First-principles data

| Compound | Space group | System | Method | Result |
|---|---|---|---|---|
| CuLiMgSn | F-43m | - | OFR2 | N(E) within ~0.2 eV of E<sub>F</sub> 0.166 states/eV per atom; mean carrier speed at the Fermi energy 8.057 10⁵ m/s |
| In<sub>3</sub>Rh<sub>2</sub> | P-3m1 | uniaxial [0001] strain of -0.8% | DFT (LDA) | N(E) within ~0.2 eV of E<sub>F</sub> 0.633 states/eV per atom; E<sub>strain</sub> 0.788 meV atom⁻¹; uniaxial tensile stress (negative in compression) -1.780 GPa |
| IrNb<sub>7</sub> | I4/mmm | keeping the V<sub>7</sub>Ir lattice | DFT-HSE06 | N(E) within ~0.2 eV of E<sub>F</sub> 0.493 states/eV per atom |
| GeNiPtSi | Pmn2<sub>1</sub> | - | DFT-PBEsol | N(E) within ~0.2 eV of E<sub>F</sub> 0.287 states/eV per atom; VRH shear modulus G 71.59 GPa; Young's modulus (Voigt–Reuss–Hill average) 188.3 GPa; ν (Hill average) 0.315; longitudinal acoustic velocity (polycrystalline average) 5.044 km s⁻¹; isotropic aggregate V<sub>S</sub> 2.619 km s⁻¹ |
| CoCuP | P4/nmm | - | SOGGA | N(E) within ~0.2 eV of E<sub>F</sub> 0.755 states/eV per atom; spin polarization ratio near the Fermi energy 4.50 %; largest local spin magnetic moment μ<sub>spin</sub> 0.104 μB |
| GaP | P-6m2 | - | DFT-HSE06 | N(E) within ~0.2 eV of E<sub>F</sub> 0.297 states/eV per atom; mean carrier speed at the Fermi energy 13.05 10⁵ m/s |
| InN<sub>2</sub>SnZr<sub>4</sub> | P-6m2 | - | DFT-r2SCAN | N(E) within ~0.2 eV of E<sub>F</sub> 0.439 states/eV per atom |
| Na4In2PSb | Amm2 | on the lattice of Na4Ag2PSb | DFT-PBEsol | N(E) within ~0.2 eV of E<sub>F</sub> 0.501 states/eV per atom |
| CuHfInNi | F-43m | - | DFT-HSE06 | N(E) within ~0.2 eV of E<sub>F</sub> 0.285 states/eV per atom; mean carrier speed at the Fermi energy 5.842 10⁵ m/s |
| Hf<sub>2</sub>S<sub>2</sub>Se<sub>4</sub>V | P3m1 | - | PBEsol+SOC | N(E) within ~0.2 eV of E<sub>F</sub> 0.329 states/eV per atom; largest local spin magnetic moment μ<sub>spin</sub> 1.256 μB; largest orbital moment magnitude on any atom 0.023 μB |
| MoS<sub>3</sub>SeTi | Cm | - | DFT-HSE06 | N(E) within ~0.2 eV of E<sub>F</sub> 0.427 states/eV per atom |
| GeSiCSn | R3m | - | DFT (LDA) | N(E) within ~0.2 eV of E<sub>F</sub> 0.043 states/eV per atom |